First-principles data

AlGaMn$_{4}$N$_{2}$ [P-6m2], on the lattice of Ti4GaAlN2 by DFT (PBEsol) => computed energy band gap 0.00 eV
NbWGe2Si2 [C2/m] by SCAN => DOS within ~0.2 eV of E$_{F}$ 0.252 states/eV per atom
HfMg$_{2}$GeO$_{6}$ [R3] by HSE06+BSE => refractive index n at 589 nm with electron-hole interaction 2.008
Ba3SrGe2O8 [Amm2], +1.5% shear strain between [100] and [010] by PET-OMat-S (machine-learned potential) => E$_{strain}$ 0.511 meV/atom, τ 0.699 GPa
UPdSb2 [P4/nmm], +3% biaxial strain in the (001) plane, other dimensions held by HSE12s => computed energy band gap 0.00 eV
ordered LaP$_{0.8}$Sb$_{0.2}$ [C2/m], -0.5% biaxial strain in the (001) plane by PET-OMat-S (machine-learned potential) => average volume per atom 28.9 Å³/atom
Zn2PtO4 [Imma], Imma order with 62% unlike pairs by SevenNet-0 (machine-learned potential) => formation energy -0.71 eV/atom
WTiN [P4/nmm] by rMS-RPBEl => computed energy band gap 0.00 eV